Q: What does CCSD(T)//ωB97X-D3(BJ) give for the homogeneous gas-phase protolytic reaction between SiHCl3 and (CH3)2NNH2 producing SiCl3NHN(CH3)2 and H2?
A: The enthalpy of reaction at 298 K is -67.9 kJ mol⁻¹.

Task: estimate the CCSD(T)//PBE0-D3(BJ) result for the gas-phase reaction Sc(N(CH3)2)3 → Sc(CH3NCH2)(N(CH3)2) + HN(CH3)2 (remark: not checked against measurements).
Answer: reaction enthalpy at 298 K 255.6 kJ mol⁻¹